{"formula": "short-circuited SrRuO3/PbTiO3/SrRuO3 (001) capacitor with a tetragonal P4mm film and SrO-terminated electrodes", "case": "17 cation planes thick, ending in TiO2, cubic perovskite SrRuO3 strained to fit the film, abrupt single-domain model, with Zr in place of all the outermost cations at its top interface, polarized away from the top interface, at the interface that the polarization points toward", "xc": "r²SCAN+rVV10", "remark": "not checked against measurements", "areal density of contacts between titanium in the film and strontium in the electrode [per nm²]": 26.6, "length of the shortest contact between titanium in the film and strontium in the electrode [Å]": 3.44, "mean contact distance between the film's titanium and the electrode's strontium atoms [Å]": 3.44, "areal density of contacts between lead in the film and strontium in the electrode [per nm²]": 6.6, "length of the shortest contact between lead in the film and strontium in the electrode [Å]": 4.00, "mean contact distance between the film's lead and the electrode's strontium atoms [Å]": 4.00}